DFT results

When TaMo3Ru4Au4 (Imm2) is calculated with vdW-DF-C09 (remark: doubtful: it includes the strain energy of another functional's geometry), the formation energy referenced to the I4mm phases of TaRuAu and MoRuAu is 5.869 meV atom⁻¹.